Formula, Method, Remark, Migration energy of the In–vacancy pair on Ir sites along [1-10] [eV], Migration energy of the In–vacancy pair on Ir sites along [33-2] [eV]
indium diffusion along the Σ11 (113)[1-10] symmetric tilt grain boundary in face-centered cubic iridium, PBEsol, the same calculation in r2SCAN missed its lab check, 2.19, 3.18